Calculated properties

formula  space group  method  result
monoclinic Au3 Pd2 Pt2  C2/m, #12  r2SCAN meta-GGA  interband ε2 (0.5 eV) 100; interband ε2 (0.75 eV) 101; interband ε2 (1 eV) 60; interband ε2 (1.25 eV) 40; interband ε2 (1.5 eV) 28; interband ε2 (2 eV) 18
tetragonal Ag1 Ga2 Pt1 Sr1  P4/nmm, #129  r2SCAN meta-GGA  interband ε2 (3 eV) 5.1; interband ε2 (5 eV) 4.9
trigonal Al1 Y3 Zn2  P-3m1, #164  r2SCAN meta-GGA  interband ε2 (3 eV) 15; interband ε2 (5 eV) 4.4
cubic Be13 Sr1  Fm-3c, #226  r2SCAN meta-GGA  interband ε2 (0.5 eV) 33; interband ε2 (0.75 eV) 25; interband ε2 (1 eV) 26; interband ε2 (1.25 eV) 35; interband ε2 (1.5 eV) 32; interband ε2 (2 eV) 22